First-principles data

## ilmenite magnesium metastannate (10$\bar{1}$7) surface
r²SCAN+rVV10 results
specific surface energy: 1.4 J/m²

## MnFe4Ga (space group P3m1), (10-13) surface
DFT (r2SCAN) results
specific surface energy: 2.1 J/m²

## Gd$_{2}$BaO$_{4}$ (100) surface (space group No. 62)
DFT (r2SCAN) results
specific surface energy: 0.9 J/m²

## Zr$_{3}$O$_{3}$N$_{2}$ (023) surface (space group No. 63)
r²SCAN+rVV10 results
specific surface energy: 1.5 J/m²

## CdCu$_{2}$SiTe$_{2}$S$_{2}$ (113) surface (space group No. 42)
DFT (r2SCAN) results
specific surface energy: 0.3 J/m²

## In$_{3}$Sr$_{7}$N$_{2}$ (100) surface (space group No. 65)
DFT (r2SCAN) results
specific surface energy: 0.6 J/m²

## InIr$_{2}$B$_{2}$ (001) surface (space group No. 139)
DFT (r2SCAN) results
specific surface energy: 1.2 J/m²

## ErFe2Al (space group P63/mmc), (10-11) surface
DFT (r2SCAN) results
specific surface energy: 1.8 J/m²

## In$_{5}$LiS$_{8}$ (110) surface (space group No. 216)
DFT (r2SCAN) results
specific surface energy: 0.5 J/m²

## Zr$_{3}$SiC$_{2}$ (10$\bar{1}$1) surface (space group No. 194)
DFT (r2SCAN) results
specific surface energy: 2.1 J/m²

## ordered Mg$_{0.75}$Cd$_{0.25}$Te (210) surface (space group No. 215)
r²SCAN+rVV10 results
specific surface energy: 0.5 J/m²

## Bi$_{2}$CoHf$_{6}$ (10$\bar{1}$0) surface (space group No. 189), spin-unpolarized
DFT (r2SCAN) results
specific surface energy: 1.3 J/m²

## DyTiFe5Co6 (space group Imm2), (103) surface
DFT (r2SCAN) results
specific surface energy: 2.3 J/m²

## Na4UO5 (space group I4/m), (001) surface
r²SCAN+rVV10 results
specific surface energy: 0.7 J/m²

## Zn$_{2}$Ir$_{3}$Ac (21$\bar{3}$2) surface (space group No. 191)
DFT (r2SCAN) results
specific surface energy: 1.6 J/m²

## CaMnO3 (space group Pnma), (121) surface
DFT (r2SCAN) results
specific surface energy: 1.3 J/m²

## Ta$_{2}$CoZn$_{2}$O$_{8}$ (100) surface (space group No. 15)
DFT (r2SCAN) results
specific surface energy: 0.8 J/m²

## K$_{2}$DyCO$_{7}$P (001) surface (space group No. 11)
DFT (r2SCAN) results
specific surface energy: 0.3 J/m²

## Co (space group Im-3m), (100) surface
DFT (r2SCAN) results
specific surface energy: 2.7 J/m²
expt.: Co (phase not stated): mean surface energy = 2.282 J/m² (high temperature, printed temperature unit doubtful)

## Li2CuO2 (space group Immm), (011) surface
DFT (r2SCAN) results
specific surface energy: 0.6 J/m²

## BeCdSe$_{2}$ (120) surface (space group No. 33)
r²SCAN+rVV10 results
specific surface energy: 0.5 J/m²

## InPt$_{2}$Y (10$\bar{1}$2) surface (space group No. 194)
DFT (r2SCAN) results
specific surface energy: 1.3 J/m²

## Rh$_{12}$SrB$_{6}$ (02$\bar{2}$1) surface (space group No. 166)
DFT (r2SCAN) results
specific surface energy: 2.0 J/m²

## Sc$_{4}$SbS$_{3}$ (20$\bar{2}$1) surface (space group No. 194)
DFT (r2SCAN) results
specific surface energy: 1.0 J/m²